{"formula": "amorphous SiO2 with 4.1 OH per nm²", "case": "reaction [C2H3O2]* + MoOF4 → F* + [C2H3O2]MoOF3 at a full inhibitor layer of acetic acid (bound by AcOH + OH* → C2H3O2* + H2O; 3.4 per nm²), 1.45 nm² cell", "xc": "r2SCAN+rVV10", "remark": "not checked against measurements; from a constrained structure, not a true saddle; one patch of a glass that a learned potential made; the slab has a lower form", "transition-state energy relative to the separated reactants [eV]": -0.52, "activation barrier relative to the adsorbed state [eV]": 0.61}
{"formula": "amorphous Al₂O₃ with 7.2 OH/nm²", "case": "reaction [C4H12NSi]* + Ru(tmm)(CO)3 → [C4H12NSi]Ru(tmm)(CO)2* + CO (Ru(tmm)(CO)3 = tricarbonyl(trimethylenemethane)ruthenium) at a full inhibitor layer of bis(dimethylamino)dimethylsilane (bound by SiMe2(NMe2)2 + H* → SiC4H12N* + C2H7N; 1.8 per nm²), less one molecule per cell,, cell footprint 1.11 nm²", "xc": "optB88-vdW//r2SCAN+rVV10", "remark": "not checked against measurements; an unconfirmed saddle; one patch of a glass that a learned potential made; the slab has a lower form", "transition-state energy relative to the separated reactants [eV]": 1.06, "activation barrier relative to the adsorbed state [eV]": 2.02}